Task: estimate the r²SCAN+rVV10 result for OH adsorbed on hydroxylated bixbyite Y2O3(111), with 3.1 bridging OH per nm² (adsorbed without dissociation, 0.52/nm²) (remark: the gap nearly closes, so it's sensitive to the cell and method).
Answer: shortest bond from adsorbate O to surface Y 2.54 Å and largest change in O-H bond length on adsorption -0.012 Å

Task: estimate the r²SCAN on r²SCAN+rVV10 geometries result for a surface O atom (bonded to 2 H and Hf; donating an H bond to O; level with the adsorbate-free surface's top heavy atom) beside reacted HfCl4 (split into Cl3Hf (on Hf and O) and Cl (on Hf)) on hydroxylated m-HfO$_{2}$(-111) slab with 2.3 singly coordinated and 2.3 bridge-bonded OH groups per nm² of surface (coverage 0.76 × 10¹⁴ cm⁻²) (remark: other products may be lower).
Answer: Bader charge of O (ground state) -1.30 e and Bader charge of O (with the core hole, counting its charge) -0.85 e

Task: estimate the r²SCAN with half a core hole result for an O atom (neighbours In at 2.07 Å (which has 5 O), In at 2.14 Å (6 O), In at 2.17 Å (6 O)) in amorphous-phase InGaZnO$_{4}$ (pristine structure from quench run 8, 1 eV line broadening, absolute energy scale set by the measured peak of ZnO) (remark: not checked against measurements; a learned potential made the glass).
Answer: peak cross-section of the O K-edge absorption (1st of 2 peaks) 1.05 Mb and peak cross-section of the O K-edge absorption (2nd of 2 peaks) 0.94 Mb

Task: estimate the RPBE on rescaled PBEsol geometries result for the [3-31] step on the (110) surface of molybdenum disilicide (MoSi$_{2}$) (C11b structure, unreconstructed, one layer high, from the vicinal (5 4 -3) surface with terraces 10.2 Å wide) (remark: the same calculation in r2SCAN+rVV10 missed its lab check).
Answer: step formation energy per period 867 meV and step formation energy per length 109.6 meV/Å